Simulation summary

trigonal chromium tungsten molybdenum nitride (Cr2WMoN4) [No. 156], (0001) in-plane biaxial strain of -1.2% | PET-OMat-S (machine-learned potential) | E_strain 5.149 meV/atom | half-trace of the in-plane stress tensor (compression negative) -7.721 GPa